Calculated properties

Compound; Symmetry; System; Method; Remark; Result; measured
thallium hydroxide; R3m; -; HSE06; -; computed bandgap energy 2.45 eV; -
Be1 Sc1 Si1(10-13); P6₃/mmc; -; r2SCAN; -; work function φ 3.89 eV; -
N1 O1 V3(10-11); R-3; -; r2SCAN; -; work function φ 3.29 eV; -
SrAl2O(BO3)2; P312; -; r2SCAN; -; "ε∞ 2.36; wavenumber of the lowest optical phonon at the Γ point 78 1/cm; max. Gamma-point phonon frequency (incl. LO/TO splitting) 1414 1/cm"; -
Ge2 Sb1 Sc1 Se5; P3m1; gap: HSE06, wavelength: 365, period: 100, width: 30, height: 150; an index that was given by hand; with an index that was given by hand; "transmittance of the wire-grid polariser at a wavelength of 365 nm 58 %; refractive index n of the film at 365 nm 4.03; extinction coefficient κ of the film at a wavelength of 365 nm 2.46"; -
Al2 Ge1 Mg1 N4; I-42m; -; r2SCAN; -; volume 11.0 Å^3/atom; -
Ca1 La1 Na6 Te2; P4/nmm; -; r2SCAN; -; "ρ_calc 2.55 g/cm3; formation energy ΔEcp relative to the most competing phases 59 meV per atom; cohesive energy of the solid 2.40 eV per atom; total DOS at the Fermi energy 0.45 per eV per atom"; -
Ca2BeSiF2; P63/mmc; (0001) surface; r2SCAN; -; IP 2.28 eV; -
In4AsP3; Pmn21; -; r2SCAN+rVV10; -; magnetization M 0.00 Bohr magnetons per atom; -
beryllium silicon nitride; Pmc2₁; -; r2SCAN; -; "BTE-calculated LTC along the a axis at 300 K using r2SCAN 275.09 W/m-K; r2SCAN lattice thermal conductivity κL in the b direction at 300 K from the phonon Boltzmann equation 141.45 W/m-K; lattice thermal conductivity along the c axis at 300 K (BTE, r2SCAN) 168.35 W/m-K; thermal-conductivity-weighted median phonon mean free path at 300 K from r2SCAN BTE calculations 169.4 nm; isotopically pure average lattice thermal conductivity at 300 K (r2SCAN, BTE) 206.21 W/m-K; four-phonon contribution to the total scattering rate of heat-carrying phonons at 300 K (BTE, r2SCAN) 2.2 %"; -
In2 Se5 Ti1; C2/m; -; r2SCAN; -; "shear modulus 18 GPa; Young's modulus 46 GPa"; -
baddeleyite-type TiO2; P21/c; -; r2SCAN+rVV10; -; heat of formation -3.35 eV per atom; TiO2 (phase not stated): formation enthalpy -944.7 kJ/mol (298 K)
Mg1 Pb4 S4 Se1; C2/m; -; r2SCAN+rVV10; -; computed bandgap energy 0.80 eV; -
tantalum heminitride(301); P4₂/mnm; -; r2SCAN; -; surface energy σ 2.77 J m-2; -
C4 Ti1 V3; R-3m; spin-orbit: if heavy; r2SCAN; -; "Allen-Dynes logarithmic average frequency ωln (r2SCAN, any SOC correction included) 29.5 meV; r2SCAN London penetration depth λL in the clean limit, including any SOC correction 56 nm; intrinsic coherence length ξ0 (r²SCAN, SOC-corrected where applicable) 19 nm; superconducting gap variation across the Fermi surface (r2SCAN, SOC-corrected where applicable) 63 %; r2SCAN λ⟨ω²⟩ with spin-orbit correction where applied 1399 meV²"; -
Si3As4O12; C2; -; r2SCAN+rVV10; -; volume 14.4 Å^3/atom; -
Mo4 O8 Si1; F-43m; gap: own, wavelength: 589, thickness: 500; r2SCAN; -; "computed energy of the absorption threshold above the fundamental gap 0.30 eV; n(589 nm) 4.04; refractive-index anisotropy at 589 nm 0.000"; -
Mo1 N2 Ni1; P6₃/mmc; -; r2SCAN; -; heat of formation -0.33 eV per atom; -
Cu1 O2 Rh1; P6₃/mmc; temperature: 300; Boltzmann equation in r2SCAN+U; -; "average lattice thermal conductivity at 300 K (r2SCAN+U) 78.4 W/m-K; lattice thermal conductivity along the least conductive direction at 300 K (BTE, r2SCAN+U) 78.27 W/m-K; ratio of maximum to minimum directional lattice thermal conductivity at 300 K from the Boltzmann transport equation with r2SCAN+U 1.00; r2SCAN+U BTE mode-averaged phonon linewidth normalized by frequency at 300 K 0.45 %; κC/(κP + κC) at T = 300 K (r2SCAN+U phonon BTE) 0.15 %"; -
In3 Li2 Sn3(0001); R-3m; -; r2SCAN; -; surface energy σ 0.32 J m-2; -
gamma-calcium orthosilicate; -; temperature: 600; Boltzmann equation in r2SCAN; -; "orientationally averaged κ_lat at 600 K from r2SCAN 3.8 W/m-K; minimum over directions of the lattice thermal conductivity κl at 600 K from r2SCAN Boltzmann transport 2.83 W/m-K; ratio of largest to smallest principal lattice thermal conductivity at 600 K from the phonon Boltzmann equation at the r²SCAN level 1.63; average phonon linewidth-to-frequency ratio at 600 K from the Boltzmann transport equation with r2SCAN 3.20 %; off-diagonal fraction κOD/κL at 600 K (BTE, r2SCAN) 16.00 %"; -
TaOsAs; Pnma; (110) surface; r2SCAN+rVV10; -; surface energy σ 1.68 J m-2; -
ZrNb3O8; P-4m2; -; r2SCAN; -; K0 190 GPa; -
Ca1 Hf2 N2 O2; R-3m; -; HSE06; -; "HSE06 maximum zone-center phonon frequency without the non-analytical term correction 699 1/cm; band strength A of the most intense infrared absorption with the HSE06 hybrid functional 3378 km/mol per formula unit; ΣI_IR/V (all modes, HSE06) 91.42 km/mol per Å³; HSE06 IR intensity ratio I_max/ΣI 42 %; frequency ω of the mode with the highest IR intensity at the HSE06 level 631 1/cm"; -